Within DFT (PBEsol), the (11-20) surface of Ag4CuIn (P3m1) (4.4 Å film) (remark: doubtful) is found to have a vacuum work function of 4.5 eV.
The (100) face of HfIr₈ (I4/mmm) (8.2 Å film) was studied in HSE06 hybrid DFT, where its vacuum work function equals 4.6 eV.
The (001) face of ZrIr₄Sn₆ (I4̄2m) (4.8 Å film) was studied in DFT (PBEsol), where its vacuum work function equals 4.6 eV.
The (112̄0) face of Nb₄AlGeC₂ (P6̄m2) (4.7 Å film) was studied in HSE06 hybrid DFT, where its vacuum work function equals 3.9 eV.
Within BEEF-vdW, the (110) face of Mg₃Sc₄Ru (P4/mmm) (4.5 Å film) is found to have a vacuum work function of 3.5 eV.
Within SCAN+rVV10, a sheet of Ni2AsSe2 (P63/mmc) (1 layer) is found to have a vacuum work function of 5.3 eV.
A (10-10) film of Ca2Cu3 (about 11 Å thick) was studied in r2SCAN meta-GGA, where its vacuum work function equals 3.1 eV.
The (100) surface of BaPdP (I41md) (10.9 Å film) was studied in DFT-LDA, where its vacuum work function equals 3.2 eV.
Within r2SCAN meta-GGA, the (010) face of LaZn₂GaGe (Imm2) (8.6 Å film) is found to have a vacuum work function of 3.9 eV.
The (110) face of InNiSb (F4̄3m) (6.6 Å film) was studied in HSE06 hybrid DFT, where its vacuum work function equals 4.6 eV.
The (001) face of NbMn₄P₂ (P4₂/mnm) (3.6 Å film) was studied in HSE06 hybrid DFT, where its vacuum work function equals 4.5 eV.
The (101) face of CaTaGe (P4/nmm) (3.6 Å film) was studied in HSE06 hybrid DFT, where its vacuum work function equals 2.4 eV.
Within BEEF-vdW, the (11-20) surface of CaVB4 (P6/mmm) (4.5 Å film) is found to have a vacuum work function of 3.8 eV.
Within HSE03, a (10-10) film of Fe3Sn (about 9 Å thick, with Ge for the outermost Sn) is found to have a vacuum work function of 4.5 eV.
Within DFT (PBEsol), the (100) face of SrAg₂In₅ (Immm) (11.0 Å film) is found to have a vacuum work function of 4.0 eV.
Within DFT (PBEsol), the (110) face of Sc₂RuNi (P4/mmm) (6.7 Å film) is found to have a vacuum work function of 4.1 eV.
Within r2SCAN+rVV10, the (110) surface of Zr2Ni2GeSb (I-42d) (4.2 Å film) is found to have a vacuum work function of 3.9 eV.
Within TASK, the (001) face of RuAl₁₂ (Im3̄) (11.2 Å film) is found to have a vacuum work function of 3.8 eV.
The (100) face of SrMg₂Ag₄ (I4/mmm) (7.2 Å film) was studied in BLYP, where its vacuum work function equals 3.7 eV.
Within HSE06 hybrid DFT, the (001) surface of VW4Si10 (Fmmm) (11.3 Å film) is found to have a vacuum work function of 4.2 eV.
Within WC, a (110) film of TiRu2Si (about 15 Å thick, with Sn for the outermost Si) is found to have a vacuum work function of 4.1 eV.
Within r2SCAN meta-GGA, a (110) thin film of LaYInGa (about 8 Å thick) is found to have a vacuum work function of 3.5 eV.
Within DFT (PBEsol), the (0001) face of La₃Co₃Bi (P6₃/m) (10.6 Å film) is found to have a vacuum work function of 3.0 eV.
The (100) face of HfTi₄MoN₆ (C2/m) (9.1 Å film) was studied in DFT (PBEsol), where its vacuum work function equals 3.5 eV.
The (110) face of tetragonal GeP (12.5 Å film) was studied in HSE06 hybrid DFT (remark: doubtful), where its vacuum work function equals 4.5 eV.
The (112̄0) face of MgLaNi₂Ga₂ (P3̄m1) (8.4 Å film) was studied in TM, where its vacuum work function equals 3.8 eV.
The (100) surface of PtAu3 (I4/mmm) (10.3 Å film) was studied in HSE06 hybrid DFT, where its vacuum work function equals 5.3 eV.
The (100) surface of FeCoZn (I4mm) (11.4 Å film) was studied in r2SCAN meta-GGA, where its vacuum work function equals 3.9 eV.
Within r2SCAN meta-GGA, the (010) face of Y₃RhPd₂In₂Sn (Amm2) (13.2 Å film) is found to have a vacuum work function of 3.5 eV.
The (100) face of Lu₂Au₂In (P4/mbm) (11.6 Å film) was studied in DFT (PBEsol), where its vacuum work function equals 3.7 eV.
Within HISS, a (100) thin film of BaCoSi₂ (about 10 Å thick (on the ordered crystal's own axes), with Sr for the outermost Ba) (remark: doubtful) is found to have a vacuum work function of 3.4 eV.
A Bi-for-Ge substitution in a sheet of TaGeTe₄ (1 in 6) was studied in DFT (PBEsol) (remark: doubtful), where its vacuum work function equals 4.5 eV.